Computed values

the gas-phase silylation MnCp2 + SiH4 → Mn(SiH3)Cp + CpH was studied in ωB97M-V//ωB97X-D3(BJ) (remark: not checked against measurements; a ground state's spin is unsure), where its activation enthalpy at 298 K (from separated reactants, sextet path) equals 145.8 kJ/mol.
Within PBE0-D3(BJ)//ωB97X-D3(BJ), the vapor-phase conversion of SiHCl(CH3)2 and SiH4 into SiH2ClCH3 and SiH3CH3 by exchange of ligands (remark: not checked against measurements) is found to have an activation enthalpy at 298 K relative to the separated reactants on the singlet surface of 254.1 kJ mol⁻¹.
Within PBE0-D3(BJ)//ωB97X-D3(BJ), the silylation channel of the gas-phase ZnCl2 + Si2Cl6 reaction leading to Zn(SiCl3)Cl + SiCl4 (remark: not checked against measurements) is found to have an activation enthalpy at 298 K relative to the separated reactants on the singlet surface of 138.9 kJ mol⁻¹.
the gas-phase abstraction Rh(MeCp)(chd) + CH3 → Rh(cyclo[CH2CHCHCHCHCH])(MeCp) + CH4 (chd: 1,3-cyclohexadiene) was studied in PBE0-D3(BJ)//ωB97X-D3(BJ) (remark: the same calculation in ωB97M-V missed its lab check on activation energies), where its enthalpic barrier at 298 K from infinitely separated reactants along the doublet reaction path equals 14.5 kJ mol⁻¹.
the gas-phase ligand exchange WOF4 + CH3CH(CH3)OH → WO(CH3CH(CH3)O)F3 + HF was studied in PW6B95-D3(BJ)//ωB97X-D3(BJ) (remark: the same calculation in ωB97M-V missed its lab check on activation energies), where its activation enthalpy at 298 K relative to the separated reactants on the singlet surface equals -6.9 kJ mol⁻¹.
Within r²SCAN-D4//ωB97X-D3(BJ), the gas-phase silylation CuI + SiH2Cl2 → Cu(SiHCl2) + HI (remark: not checked against measurements; the saddle lies below the separated products) is found to have an activation enthalpy at 298 K relative to the separated reactants on the singlet surface of 18.9 kJ mol⁻¹.
Within PW6B95-D3(BJ)//ωB97X-D3(BJ), the gas-phase abstraction Cu(hfac)(vtms) + CH3 → Cu(Si(CH2)(CH3)2(CHCH2))(hfac) + CH4 (hfac: hexafluoroacetylacetonate, vtms: vinyltrimethylsilane, SiC5H12) (remark: the same calculation in ωB97M-V missed its lab check on activation energies) is found to have an enthalpic barrier at 298 K from infinitely separated reactants along the doublet reaction path of 32.5 kJ mol⁻¹.
Within ωB97M-V//ωB97X-D3(BJ), the gas-phase proton-transfer reaction WO2Cl2 + CH3SH → WO2(CH3S)Cl + HCl (remark: this method missed its lab check on activation energies) is found to have an activation enthalpy at 298 K relative to the separated reactants on the singlet surface of 55.7 kJ mol⁻¹.
Within PBE0-D3(BJ)//ωB97X-D3(BJ), the gas-phase abstraction W((CH3)3CN)2(N(CH3)2)2 + H → W((CH3)3CN)2(CH3NCH2)(N(CH3)2) + H2 (remark: the same calculation in ωB97M-V missed its lab check on activation energies) is found to have an enthalpic barrier at 298 K from infinitely separated reactants along the doublet reaction path of -1.9 kJ mol⁻¹.
Within PW6B95-D3(BJ)//ωB97X-D3(BJ), the gas-phase proton-transfer reaction RuF5 + HCl → RuClF4 + HF (remark: the same calculation in ωB97M-V missed its lab check on activation energies) is found to have a Δ‡H at 298 K (quartet path, vs. separated reactants) of -53.0 kJ mol⁻¹.
the gas-phase oxygen transfer Ir(C2H4)(acac) + N2O → IrO(C2H4)(acac) + N2 (acac: acetylacetonate) was studied in PBE0-D3(BJ)//ωB97X-D3(BJ) (remark: the same calculation in ωB97M-V missed its lab check on activation energies; strong spin-orbit coupling is left out; a far lower saddle may exist), where its activation enthalpy at 298 K relative to the separated reactants on the triplet surface equals 76.6 kJ mol⁻¹.
the gas-phase protolysis Pt(acac)2 + HN(CH3)2 → Pt(N(CH3)2)(acac) + Hacac (Hacac: acetylacetone (enol), acac: acetylacetonate) was studied in r²SCAN-D4//ωB97X-D3(BJ) (remark: the same calculation in ωB97M-V missed its lab check on activation energies; the saddle lies below the separated products), where its activation enthalpy at 298 K relative to the separated reactants on the singlet surface equals 91.4 kJ mol⁻¹.
Within ωB97M-V//ωB97X-D3(BJ), the gas-phase reaction Mo(MeCp)(CO)(NO) + SiF(OH)(OSiH3)2 → MoH(OSiF(OSiH3)2)(MeCp)(CO)(NO) (second reactant: a molecular model of a silanol beside a fluoride; surface modeled: silica) (remark: not checked against measurements) is found to have an activation enthalpy at 298 K relative to the separated reactants on the singlet surface of -29.7 kJ mol⁻¹.
the gas-phase ligand exchange SiH(N(CH3)2)3 + Al(CH3)3 → SiH(CH3)(N(CH3)2)2 + Al(N(CH3)2)(CH3)2 was studied in ωB97M-V//ωB97X-D3(BJ) (remark: not checked against measurements; a lower saddle may exist), where its activation enthalpy at 298 K relative to the separated reactants on the singlet surface equals 29.8 kJ mol⁻¹.
the gas-phase oxidative addition of HBr to CuCl to form CuHBrCl was studied in ωB97M-V//ωB97X-D3(BJ) (remark: this method missed its lab check on activation energies), where its activation enthalpy at 298 K relative to the separated reactants on the triplet surface equals 238.2 kJ mol⁻¹.
the gas-phase protolysis Pt(MeCp)(CH3)(NH2)2 + NH3 → Pt(MeCp)(NH2)3 + CH4 was studied in r²SCAN-D4//ωB97X-D3(BJ) (remark: the same calculation in ωB97M-V missed its lab check on activation energies), where its activation enthalpy at 298 K relative to the separated reactants on the singlet surface equals 166.4 kJ mol⁻¹.
the gas-phase proton-transfer reaction Ga(CH3O)2(CH3) + CH3OH → Ga(CH3O)3 + CH4 was studied in PW6B95-D3(BJ)//ωB97X-D3(BJ) (remark: the same calculation in ωB97M-V missed its lab check on activation energies), where its activation enthalpy at 298 K relative to the separated reactants on the singlet surface equals 70.0 kJ mol⁻¹.
the gas-phase abstraction ReF6 + CH3 → ReF5 + CH3F was studied in ωB97M-V//ωB97X-D3(BJ) (remark: this method missed its lab check on activation energies; strong spin-orbit coupling is left out), where its activation enthalpy at 298 K relative to the separated reactants on the triplet surface equals 6.2 kJ mol⁻¹.
Within PW6B95-D3(BJ)//ωB97X-D3(BJ), the gas-phase protolysis Pt(CH3)2(cod) + HBr → Pt(CH3)(cod)Br + CH4 (cod: 1,5-cyclooctadiene) (remark: the same calculation in ωB97M-V missed its lab check on activation energies) is found to have an activation enthalpy at 298 K relative to the separated reactants on the singlet surface of 25.4 kJ mol⁻¹.
Within PBE0-D3(BJ)//ωB97X-D3(BJ), the gas-phase ligand exchange Ti(CH3)2Cp2 + BH3 → TiH(CH3)Cp2 + BH2CH3 (remark: not checked against measurements) is found to have an activation enthalpy at 298 K relative to the separated reactants on the singlet surface of -14.2 kJ mol⁻¹.
the gas-phase protolysis MoO2Cl2 + PH3 → MoO2(PH2)Cl + HCl was studied in ωB97M-V//ωB97X-D3(BJ) (remark: this method missed its lab check on activation energies), where its activation enthalpy at 298 K relative to the separated reactants on the singlet surface equals 122.2 kJ mol⁻¹.
Within PBE0-D3(BJ)//ωB97X-D3(BJ), the gas-phase oxidative addition of CH3CH2I to (acetylacetonato)(1,5-cyclooctadiene)iridium, giving Ir(C2H5)(acac)(cod)I (acac: acetylacetonate, cod: 1,5-cyclooctadiene) (remark: the same calculation in ωB97M-V missed its lab check on activation energies; backside and radical paths weren't searched) is found to have an activation enthalpy at 298 K relative to the separated reactants on the singlet surface of 120.9 kJ mol⁻¹.
Within CCSD(T)//ωB97X-D3(BJ), the gas-phase proton-transfer reaction SiH2ClOCH3 + CH3OH → SiH2(OCH3)2 + HCl (remark: the same calculation in ωB97M-V missed its lab check on activation energies; part of the path wasn't followed, so the barrier may be higher) is found to have an activation enthalpy at 298 K relative to the separated reactants on the singlet surface of 47.3 kJ mol⁻¹.
the gas-phase protolysis SnCl2 + PH3 → Sn(PH2)Cl + HCl was studied in PW6B95-D3(BJ)//ωB97X-D3(BJ) (remark: the same calculation in ωB97M-V missed its lab check on activation energies; the saddle lies below the separated products), where its activation enthalpy at 298 K relative to the separated reactants on the singlet surface equals 78.1 kJ mol⁻¹.
Within r²SCAN-D4//ωB97X-D3(BJ) (ωB97X-V for some structures), the gas-phase oxidative addition Ru(cymene) + HF → RuH(cymene)F (cymene: p-cymene) (remark: the same calculation in ωB97M-V missed its lab check on activation energies) is found to have an activation enthalpy at 298 K relative to the separated reactants on the triplet surface of -13.6 kJ mol⁻¹.
Within CCSD(T)//ωB97X-D3(BJ), the gas-phase protolysis TaClI4 + HCl → TaCl2I3 + HI (remark: the same calculation in ωB97M-V missed its lab check on activation energies; its basis overbinds saddles with such heavy atoms, so the barrier is probably too low) is found to have an activation enthalpy at 298 K relative to the separated reactants on the singlet surface of 14.8 kJ mol⁻¹.
Within ωB97M-V//ωB97X-D3(BJ), the gas-phase oxidative addition of CH4 to Ir(CH2CHCH2)(CO)3 to form IrH(CH2CHCH2)(CH3)(CO)3 (remark: this method missed its lab check on activation energies) is found to have an activation enthalpy at 298 K relative to the separated reactants on the singlet surface of 158.6 kJ mol⁻¹.
Within ωB97M-V//ωB97X-D3(BJ), the gas-phase protolysis SiCl4 + (CH3)2NNH2 → SiCl3NHN(CH3)2 + HCl (remark: this method missed its lab check on activation energies) is found to have an activation enthalpy at 298 K relative to the separated reactants on the singlet surface of 65.3 kJ mol⁻¹.
the gas-phase oxidative addition of H2O to Ru(CH2CHCHCH2)(CO)2 to form RuH(CH2CHCHCH2)(OH)(CO)2 was studied in PW6B95-D3(BJ)//ωB97X-D3(BJ) (remark: the same calculation in ωB97M-V missed its lab check on activation energies; part of the path wasn't followed, so the barrier may be higher), where its activation enthalpy at 298 K relative to the separated reactants on the singlet surface equals 105.9 kJ mol⁻¹.
the gas-phase protolysis TiCl3I + HI → TiCl2I2 + HCl was studied in PBE0-D3(BJ)//ωB97X-D3(BJ) (remark: the same calculation in ωB97M-V missed its lab check on activation energies), where its activation enthalpy at 298 K relative to the separated reactants on the singlet surface equals 47.4 kJ mol⁻¹.
Within CCSD(T)//ωB97X-D3(BJ), the gas-phase ligand exchange AlHF2 + SiH4 → AlH2F + SiH3F (remark: not checked against measurements; the saddle lies below the separated products) is found to have an activation enthalpy at 298 K relative to the separated reactants on the singlet surface of 54.2 kJ mol⁻¹.
Within r²SCAN-D4//ωB97X-D3(BJ), the gas-phase reaction Mo(N(CH3)2)4 + C6H5OH → Mo(OC6H5)(N(CH3)2)3 + HN(CH3)2 (second reactant: a molecular model of a phenolic hydroxyl; surface modeled: an oxidised carbon mask, or a resist) (remark: not checked against measurements) is found to have an activation enthalpy at 298 K relative to the separated reactants on the singlet surface of -23.0 kJ mol⁻¹.